amorphous multicomponent oxide with In, Ga and Zn cations in a mole ratio of 3:2:1, Ga atom (bonded to 4 O; 3.49 Å from the defect) at interstitial H (charge -1; as H on metal; nearest metals Zn at 1.8 Å, In at 1.8 Å, In at 2.7 Å, Zn at 3.3 Å and Zn at 3.3 Å) | HSE06 on r2SCAN geometries (remark: such values missed their lab check; a learned potential made the glass; usually not the lowest form at this charge) | nuclear quadrupole coupling constant C_Q of ⁷¹Ga 15.8 MHz
single P atom adsorbed on monolayer hexagonal BN | HSE06+D3(BJ)//r2SCAN+rVV10 (remark: not checked against measurements; functionals disagree on its spin) | E_ad, free-atom reference (negative for exothermic adsorption) -0.171 eV
monoclinic gallium oxide, complex of a Ge dopant on a Ga site and a Fe dopant on a Ga site, charge 0, spin 2, on the Ga site with 4 O at a mean 1.84 Å and the Ga site with 6 O at a mean 2.00 Å, about C1 symmetry | HSE06 | combined contribution of all iron atoms to the net spin magnetisation 3.70 electrons | combined contribution of all gallium atoms to the net spin magnetisation 0.02 electrons | combined contribution of all germanium atoms to the net spin magnetisation 0.00 electrons | combined contribution of all oxygen atoms to the net spin magnetisation 0.28 electrons
θ-alumina in C2/m, No. 12, complex of a vacant Al site and a N dopant on an O site, charge -1, spin 1/2, on the Al site with 4 O at a mean 1.77 Å and the O site with 3 Al at a mean 1.79 Å, about C1 symmetry, nucleus: O with 4 Al at 1.78 to 2.03 Å, 2.89 Å from the atom with the most spin | r2SCAN on HSE06 geometries (remark: this charge is never the stable one) | ¹⁷O quadrupole coupling constant -1.06 MHz | Voronoi spin population of the atom 0.010 electrons
TaC (tantalum carbide) in Fm-3m, No. 225, self-supporting film (orientation (111), thickness 1.93 nm), 15-atomic-layer slab with two Ta-terminated surfaces | PBEsol on rescaled r2SCAN geometries (remark: this method missed its lab check on elements' work functions) | work function 4.82 eV
the reaction Rh(cod)(Cp)* + O* → Rh(cyclo[CCHCHCHCH])(cod)* + OH* on Rh(100), cod: 1,5-cyclooctadiene | RPBE//rev-vdW-DF2 (remark: this method puts whole depositions too far uphill; an adsorbate's ring lies on the surface, and has nearly left its metal) | surface reaction energy ΔE, each adsorbate in its own cell -1.23 eV
binding of Br⁻ to [Pt(H2O)4]²⁺ in aqueous solution to form [PtBr(H2O)3]⁺ and H2O | PBE0-D3(BJ)/SMD//B3LYP-D4 with 12 explicit outer waters (remark: the same calculation in ωB97M-V/SMD missed its lab check; the method's mean absolute error on like measurements is 3.3 log units) | log₁₀ K_bind (25 °C) 5.2
Cl abstraction from adsorbed SiClN(C(CH3)(NCH3))(CH3), giving SiN(C(CH3)(NCH3))(CH3)* and Cl*, on Ni/Si-terminated NiSi(010) (axes b < a < c) | r2SCAN+rVV10//rev-vdW-DF2 (remark: not checked against measurements) | surface reaction energy ΔE, each adsorbate in its own cell -0.15 eV
the reactant complex of the gas-phase silylation ReCl5 + SiHCl3 → Re(SiCl3)Cl4 + HCl, triplet | r2SCAN-D4//ωB97X-D3(BJ) (remark: not checked against measurements; strong spin-orbit coupling is left out) | enthalpy relative to the separated reactants at 298 K -8.6 kJ/mol
luzonite Ga0.75Al0.25As in P-43m, No. 215, Bi dopant on a Ga site, chemically ordered alloy, elemental reservoirs (Δμ_i = 0 for all species) | HSE06 (remark: not checked against measurements) | formation energy ΔE_f with the Fermi level at the center of the bandgap 2.64 eV | favored charge state for the Fermi level at the gap center 1 e | E_form at the VBM (q = +2) 1.42 eV | E_form at the VBM (q = +1) 1.80 eV | E_form at the VBM (q = 0) 2.65 eV
gaseous Mg(NEtMe)2, name: bis(ethylmethylamido)magnesium | binary-encounter-Bethe (BEB) theory on Hartree-Fock orbitals with an ωB97M-V threshold (remark: not checked against measurements) | k_iz (Maxwellian, T_e = 2 eV) 1.2e-15 m³/s | k_iz (Maxwellian, T_e = 3 eV) 6.6e-15 m³/s | k_iz (Maxwellian, T_e = 5 eV) 3.5e-14 m³/s | k_iz (Maxwellian, T_e = 10 eV) 1.7e-13 m³/s
ordered In0.75Al0.25As in P-43m, No. 215, Ag dopant on an Al site, alloy with ordered site occupancies | DD-RSH-CAM | PL FWHM (300 K, electron capture, initial charge -1) 0.21 eV
Ir (iridium) in Fm-3m, No. 225, Cd diffusion via vacancies, substituting for Ir, as a complex with a vacant Ir site | r2SCAN | q_Bader(Cd) at the transition state 0.61 e | μ(Cd) at the transition state 0 Bohr magnetons | relaxation volume ΔV_rel at the transition state 2.3 Å^3 | nearest cadmium-iridium distance at the transition state 2.70 Å
rutile TiO2 in P42/mnm, vacancy of O, net spin 0 μB at charge +2 and 1 μB at charge +1 | DD-r2SCAN (remark: depends on the cell's size; from an extrapolated curve; such values missed their lab check) | structural relaxation energy of the q = +1 state from the atomic positions of the q = +2 state 0.75 eV | Huang–Rhys S of the final charge state +1 after a vertical transition at the geometry of charge state +2 16
amorphous InGaO_x (In/Ga = 1/2), In atom (bonded to 5 O; 2.81 Å from the defect) at interstitial H (charge -1; as a hydroxyl; nearest metals Ga at 2.5 Å, Ga at 2.5 Å, Ga at 2.5 Å, Ga at 2.6 Å and In at 2.8 Å) | LAK on r2SCAN geometries (remark: such values missed their lab check, which had only other elements; a learned potential made the glass; metals trap two of the electrons, and in HSE06 such forms are almost never as stable as charge +1; includes a lasting rearrangement of the glass; the sign means little, as η is near 1) | C_Q(¹¹⁵In) 295 MHz
MoSi2 (molybdenum disilicide), [001]-oriented step edge on the (110) face, C11b structure, unreconstructed, one layer high | RPBE on rescaled PBEsol geometries (remark: the same calculation in r2SCAN+rVV10 missed its lab check; not converged with the slab's thickness or the k-mesh) | step energy ratio β/β_[1-10] (per unit length) 3.09
OH-terminated α-quartz SiO2(0001) (9.7 geminal silanols/nm²), etch step (*O)2SiF2 + HF(g) + NH3(g) → (*O)SiF3 + *OH + NH3(g) (HF breaking the Si-O back bond, with NH3 as the proton's relay), surface unit cell of 1.44 nm² | HSE06-D3(BJ)//r2SCAN+rVV10 (remark: r2SCAN+rVV10 missed its lab check on barriers; a barrierless path may exist; a better way to the gas may need less; a higher saddle may lie on the way; the saddle covers only a later part of the step) | overall energy barrier, desorption included (largest energy rise from any state to any later state) 1.58 eV
C (carbon) in Fd-3m, No. 227, complex of the C self-interstitial and Al at a substitutional site, charge -2, Cs symmetry, local vibrational mode: the 2nd highest of 5 found about its light atoms | PBEsol at r2SCAN's lattice (remark: the defect has a further local mode, which wasn't calculated) | harmonic wavenumber 1596 cm-1
reaction Ru(acac)2(CO)2* → Ru(acac)2(CO)* + CO* on Al-terminated RuAl(100) precovered with 11.2 H per nm², 1.61 nm² cell, acac: acetylacetonate | harmonic transition-state theory on rev-vdW-DF2 (remark: this method missed its lab check on clean surfaces' barriers; any barrier to entering the layer is left out; may be too fast, as any rise to the separated fragments isn't counted) | log10 of the reactive sticking coefficient at 300 °C, neglecting site blocking by the layer 0.0
germanium vacancy close to the interface between SiO2 and Si0.75Ge0.25(110) strained to the Si lattice constant, at a depth of 6.8 Å in the Si0.75Ge0.25 from interface 1, with 1 Ge + 3 Si as nearest neighbors | TASK (remark: one site in one model; a nearby site is lower; a lower state of another sort isn't counted; the same calculation in HSE06 missed its lab check) | effective correlation energy U for defect charge q = -1 0.02 eV
c-indium oxide, Re dopant on an In site, at the In site with 6 O neighbors (average distance 2.18 Å), spin moment 2 μB in the +2 charge state and 3 μB in the +1 charge state, with the +2 charge state in a metastable structure | HISS (remark: this method missed its lab check) | (+2/+1) CTL above the VBM 2.11 eV | (+2/+1) CTL below the CBM 1.44 eV
Pca2_1 Hf0.5Zr0.5O2(111) ferroelectric capacitor with Pt(111) electrodes under short-circuit boundary conditions, 6 cation planes thick, ordered alloy, fcc Pt strained to fit the film, abrupt single-domain model, polarization counted from cubic fluorite, with 1/2 O added for each outermost cation at its top interface, polarized toward the top interface | TASK on r2SCAN+rVV10 geometries (remark: the same calculation in HSE06 missed its lab check; an electrode reconstructed; the film became distorted at an interface) | n-type Schottky barrier with polarisation pointing away from the interface 3.17 eV | n-type Schottky barrier with polarisation pointing towards the interface 4.20 eV | hole barrier height for polarization directed away from the interface 2.21 eV | p-type SBH (polarization into the interface) 1.17 eV
alpha-gallium nitride, complex of a vacant Ga site and a Sn dopant on a Ga site, charge 0, spin 1, about Cs symmetry, nucleus: N with 3 Ga at 1.92 to 1.93 Å, with the most spin, mean of 2 alike | r2SCAN on HSE06 geometries (remark: in a test radical the isotropic part was over 25% off the all-electron value) | isotropic ¹⁴N hfcc 30.5 MHz | nitrogen-14 anisotropic hyperfine parameter (A∥ − a)/2 18.7 MHz
tetragonal rutile tin dioxide, Os dopant on a Sn site, total magnetic moment 0 μB for q = +2 and 1 μB for q = +1, metastable configuration at q = +1 | HISS (remark: a lower electronic state was found) | mass-weighted displacement ΔQ between charge states +2 and +1 1.91 amu^½ Å | peak atomic displacement for the +2/+1 charge-state pair 0.11 Å